{"compound": "monoclinic HfO2", "space_group": "P21/c", "system": "Nb on Hf's site next to a vacancy of O, charge +2, spin 1/2, on the O site with 3 Hf at a mean 2.08 Å, about C1 symmetry, nucleus: O with 1 Nb at 2.02 Å and 3 Hf at 2.17 to 2.30 Å, 2.02 Å from the atom with the most spin", "method": "HSE06", "principal component of A(¹⁷O) with the smallest absolute value [MHz]": -4.88, "oxygen-17 hyperfine interaction tensor eigenvalue with the middle absolute value [MHz]": -4.92, "largest-magnitude principal value of the ¹⁷O hyperfine tensor [MHz]": -15.4, "core correction A_1c to the ¹⁷O Fermi-contact hyperfine coupling [MHz]": 1.50}
{"compound": "monoclinic ZrO₂", "space_group": "P2₁/c", "system": "C_O-Mg_Zr, charge +1, spin 1/2, on the O site with 3 Zr at a mean 2.09 Å, about C1 symmetry, nucleus: O with 1 C at 1.40 Å and 2 Zr at 2.12 to 2.17 Å, 1.4 Å from the atom with the most spin", "method": "HSE06", "remark": "this charge is never the stable one", "principal component of A(¹⁷O) with the smallest absolute value [MHz]": 5.79, "oxygen-17 hyperfine interaction tensor eigenvalue with the middle absolute value [MHz]": 8.46, "largest-magnitude principal value of the ¹⁷O hyperfine tensor [MHz]": -36.3, "core correction A_1c to the ¹⁷O Fermi-contact hyperfine coupling [MHz]": 10.5}